r²SCAN run on Al2CdSe4 (C2, monoclinic) (remark: doubtful) finished: hole effective mass (harmonic mean over directions) = 0.610 m₀
mBJ run on Hf3Sn4GeN8 (Pm, monoclinic) finished: hole effective mass (harmonic mean over directions) = 0.645 m₀